Calculated properties

According to HSE, a Ge-on-Si substitution neighboring a F interstitial in α-quartz silicon(IV) oxide (P3221, No. 154) (charge 0, spin 1/2, about C1 symmetry, nucleus: O with 2 Si at 1.61 Å, 2.75 Å from the atom with the most spin) (remark: HSE06, which gave the structure, may spread the hole too far) has a principal ¹⁷O hyperfine value (smallest in size) of -3.39 MHz, a principal ¹⁷O hyperfine value (middle in size) of -3.46 MHz, a principal ¹⁷O hyperfine value (largest in size) of -11.7 MHz and a core-polarization part of the isotropic ¹⁷O hyperfine coupling of 1.93 MHz.